1. PtCu15 (space group P-6m2): r²SCAN theoretical density 10.13 g/cm³, nearest-neighbor distance averaged over all atoms 2.531 Å, lattice parameter along the a axis 5.094 Å, c-axis length 8.375 Å, average distance from the Cu site to its 12 nearest neighbors 2.552 Å
2. NiAs-type MgS: r²SCAN theoretical density 2.662 g/cm³, nearest-neighbor distance averaged over all atoms 2.601 Å, lattice parameter along the a axis 3.639 Å, c-axis length 6.134 Å, d_min(Mg–any atom) 2.601 Å; vs lab value: MgS (cubic, Fm-3m): density 2.68 g/cm³ (298 K)
3. Na2H4InO4I (space group P4/nmm): HSE06 theoretical density 3.329 g/cm³, nearest-neighbor distance averaged over all atoms 1.450 Å, lattice parameter along the a axis 8.068 Å, c-axis length 5.453 Å, average distance from the I site to its 4 nearest neighbors 2.614 Å
4. Cd8Cu (space group C2/m): PBEsol theoretical density 8.822 g/cm³, nearest-neighbor distance averaged over all atoms 2.804 Å, lattice parameter along the a axis 11.68 Å, unit-cell edge length b 2.991 Å, c-axis length 11.78 Å, angle between the a and c axes of the conventional cell 118.3 deg
5. NbMo8 (space group I4/mmm): r²SCAN theoretical density 9.977 g/cm³, nearest-neighbor distance averaged over all atoms 2.719 Å, lattice parameter along the a axis 9.510 Å, c-axis length 3.167 Å, average distance from the Mo site to its 8 nearest neighbors 2.741 Å
6. C8H26B2N4 (space group P-1): HSE06+D3 theoretical density 1.120 g/cm³, nearest-neighbor distance averaged over all atoms 1.139 Å, lattice parameter along the a axis 5.952 Å, unit-cell edge length b 6.525 Å, c-axis length 8.211 Å, B-site bond distance averaged over the first neighbor shell 1.211 Å
7. NiAuCu3In (space group P3m1): r²SCAN theoretical density 11.23 g/cm³, nearest-neighbor distance averaged over all atoms 2.548 Å, lattice parameter along the a axis 4.259 Å, c-axis length 5.282 Å, average distance from the Ni site to its 14 nearest neighbors 2.776 Å
8. GaSb2Se (space group R3m): PBEsol theoretical density 6.410 g/cm³, nearest-neighbor distance averaged over all atoms 2.735 Å, lattice parameter along the a axis 3.977 Å, c-axis length 22.25 Å, d_min(Ga–any atom) 2.598 Å
9. V7Ir (space group I4/mmm): r²SCAN theoretical density 8.627 g/cm³, nearest-neighbor distance averaged over all atoms 2.554 Å, lattice parameter along the a axis 4.209 Å, c-axis length 11.92 Å, average distance from the Ir site to its 8 nearest neighbors 2.588 Å
10. SrPtSn3 (space group I4mm): r²SCAN theoretical density 8.069 g/cm³, nearest-neighbor distance averaged over all atoms 2.824 Å, lattice parameter along the a axis 4.846 Å, c-axis length 11.20 Å, Sn-site bond distance averaged over the first neighbor shell 2.900 Å
11. Lu6As3Sb2Bi (space group C2/m): r²SCAN theoretical density 9.297 g/cm³, nearest-neighbor distance averaged over all atoms 2.904 Å, lattice parameter along the a axis 18.25 Å, unit-cell edge length b 4.155 Å, c-axis length 8.384 Å, angle between the a and c axes of the conventional cell 103.9 deg
12. ordered Cs0.25Rb0.75GdTe2 (space group R-3m): PBEsol theoretical density 5.695 g/cm³, nearest-neighbor distance averaged over all atoms 3.229 Å, lattice parameter along the a axis 8.987 Å, c-axis length 25.50 Å, average distance from the Te site to its 3 nearest neighbors 3.099 Å
13. MnPt15 (space group Pm-3m): r²SCAN theoretical density 20.00 g/cm³, nearest-neighbor distance averaged over all atoms 2.709 Å, lattice parameter along the a axis 6.278 Å, average distance from the Pt site to its 8 nearest neighbors 2.720 Å
14. ZnPtAg3 (space group Cm): r²SCAN theoretical density 12.00 g/cm³, nearest-neighbor distance averaged over all atoms 2.701 Å, lattice parameter along the a axis 8.729 Å, unit-cell edge length b 12.42 Å, c-axis length 6.245 Å, angle between the a and c axes of the conventional cell 134.3 deg
15. Pb2SnZnTe4 (space group R-3m): r²SCAN theoretical density 7.377 g/cm³, nearest-neighbor distance averaged over all atoms 3.105 Å, lattice parameter along the a axis 4.436 Å, c-axis length 43.95 Å, average distance from the Zn site to its 6 nearest neighbors 2.968 Å
16. BaCuIn (space group C2/m): r²SCAN theoretical density 6.171 g/cm³, nearest-neighbor distance averaged over all atoms 2.880 Å, lattice parameter along the a axis 12.05 Å, unit-cell edge length b 4.497 Å, c-axis length 7.682 Å, angle between the a and c axes of the conventional cell 125.3 deg
17. CrPd2Rh (space group P4/mmm): r²SCAN (remark: doubtful) theoretical density 10.59 g/cm³, nearest-neighbor distance averaged over all atoms 2.731 Å, lattice parameter along the a axis 3.862 Å, c-axis length 3.868 Å, average distance from the Pd site to its 12 nearest neighbors 2.732 Å
18. SrHfPb2O6 (space group P4mm): HSE06 theoretical density 8.809 g/cm³, nearest-neighbor distance averaged over all atoms 2.171 Å, lattice parameter along the a axis 4.146 Å, c-axis length 8.516 Å, average distance from the Sr site to its 12 nearest neighbors 2.939 Å
19. PdInF6 (space group P21/c): r²SCAN theoretical density 5.012 g/cm³, nearest-neighbor distance averaged over all atoms 2.024 Å, lattice parameter along the a axis 7.520 Å, unit-cell edge length b 5.188 Å, c-axis length 5.739 Å, angle between the a and c axes of the conventional cell 97.21 deg
20. ordered AlSn0.5Ge0.5SbTe4 (space group Pm): r2SCAN+rVV10 theoretical density 5.908 g/cm³, nearest-neighbor distance averaged over all atoms 2.855 Å, lattice parameter along the a axis 7.465 Å, unit-cell edge length b 4.117 Å, c-axis length 14.11 Å, angle between the a and c axes of the conventional cell 101.9 deg
21. FeCoPdMn (space group I-4m2): PBEsol theoretical density 9.502 g/cm³, nearest-neighbor distance averaged over all atoms 2.563 Å, lattice parameter along the a axis 3.676 Å, c-axis length 7.143 Å, average distance from the Co site to its 12 nearest neighbors 2.575 Å
22. Au4Hg3 (space group Immm): r²SCAN theoretical density 17.07 g/cm³, nearest-neighbor distance averaged over all atoms 2.915 Å, lattice parameter along the a axis 3.205 Å, unit-cell edge length b 4.088 Å, c-axis length 20.64 Å, average distance from the Hg site to its 12 nearest neighbors 3.020 Å
23. TiRh7 (space group Fm-3m), +1% (110) biaxial strain: r²SCAN theoretical density 11.38 g/cm³, nearest-neighbor distance averaged over all atoms 2.678 Å, minimum distance from Ti to its nearest neighbors 2.678 Å, longest Ti bond length in the first coordination shell 2.720 Å, ε⊥ (normal to the (110) plane) -0.562 %
24. AgSmSe2 (space group R-3m): PBEsol theoretical density 7.422 g/cm³, nearest-neighbor distance averaged over all atoms 2.853 Å, lattice parameter along the a axis 4.247 Å, c-axis length 17.89 Å, average distance from the Ag site to its 6 nearest neighbors 2.836 Å
25. Ca4Ir2RuPtN4 (space group Fmmm): r²SCAN theoretical density 7.489 g/cm³, nearest-neighbor distance averaged over all atoms 2.097 Å, lattice parameter along the a axis 7.454 Å, unit-cell edge length b 7.526 Å, c-axis length 14.18 Å, average distance from the Ru site to its 2 nearest neighbors 1.816 Å
26. BaRhPb3 (space group I4mm): r²SCAN theoretical density 9.783 g/cm³, nearest-neighbor distance averaged over all atoms 2.882 Å, lattice parameter along the a axis 5.071 Å, c-axis length 11.38 Å, average distance from the Rh site to its 5 nearest neighbors 2.714 Å
27. PtGe3S4 (space group Pmmm): PBEsol theoretical density 6.380 g/cm³, nearest-neighbor distance averaged over all atoms 2.553 Å, lattice parameter along the a axis 3.698 Å, unit-cell edge length b 5.222 Å, c-axis length 7.293 Å, average distance from the Pt site to its 6 nearest neighbors 2.526 Å
28. AlNbRu2Co2 (space group Imm2): r²SCAN theoretical density 9.007 g/cm³, nearest-neighbor distance averaged over all atoms 2.495 Å, lattice parameter along the a axis 4.736 Å, unit-cell edge length b 4.999 Å, c-axis length 6.850 Å, average distance from the Al site to its 16 nearest neighbors 2.880 Å
29. rock-salt CdTe (space group Fm-3m), +0.8% [001] uniaxial strain: r²SCAN theoretical density 7.051 g/cm³, nearest-neighbor distance averaged over all atoms 3.036 Å, minimum distance from Te to its nearest neighbors 3.036 Å, longest Te bond length in the first coordination shell 3.067 Å, mean transverse strain ε_trans -0.207 %; vs lab value: unstrained CdTe (F-43m): density 5.85 g/cm³ (300 K)
30. InBi (space group P-6m2): r²SCAN theoretical density 9.030 g/cm³
31. Al3NAs2 (space group P3m1): r²SCAN theoretical density 3.697 g/cm³, nearest-neighbor distance averaged over all atoms 2.175 Å, lattice parameter along the a axis 3.715 Å, c-axis length 18.40 Å, Al-site bond distance averaged over the first neighbor shell 2.267 Å
32. Ag9Li (space group P4/m): r²SCAN theoretical density 9.537 g/cm³, nearest-neighbor distance averaged over all atoms 2.867 Å, lattice parameter along the a axis 6.458 Å, c-axis length 4.082 Å, average distance from the Li site to its 12 nearest neighbors 2.871 Å